Computed values

HSE predicts that the (100) surface of MgCu2Zn4 (I4/mmm) (9.5 Å film) has a calculated band gap E_g of 0.00 eV.

HISS gives tin at the zinc position (SnZn) (site 1 of 2) in 4H-zinc monosulfide (Sn doping level: 6.25%) a calculated largest E_g near the Fermi energy of 2.001 eV and a calculated E_gap (HOMO-LUMO) of 2.001 eV. When undoped ZnS (4H, P63mc) is measured, the band gap is 3.85 eV.

r2SCAN+SOC gives a neutral zirconium antisite on the tantalum site (ZrTa) in Ta2Zr (Fd-3m) (24-atom simulation cell) a density of electronic states g(E) within roughly 0.4 eV on either side of the Fermi level of 1.678 states/eV per atom.

AM05 gives rhenium at the magnesium position (ReMg) in Mg2PN3 (Cmc2_1) (on 1 of 16 sublattice sites) a net spin magnetic moment per cell of 2.999 μ_B.